We ran mBEEF on Mg$_{5}$NiPRh$_{5}$ (space group C2/m, no. 12) (close dopant pair) (remark: doubtful: it includes the strain energy of another functional's geometry) and found that its interaction energy of the pair (negative for attraction) is 0.117 eV.